DFT results

Compound & Symmetry & Case & Theory & 257 nm extinction ratio as a wire-grid polarizer [dB] & Optical transmission through the wire-grid polarizer (WGP) at 257 nm [%] \\
\hline
rhombohedral BiFeO3 & R3c & gap: HSE06, wavelength: 257, period: 100, width: 30, height: 150 & Meep, on r2SCAN with the gap of HSE06 & 18.6 & 55 \\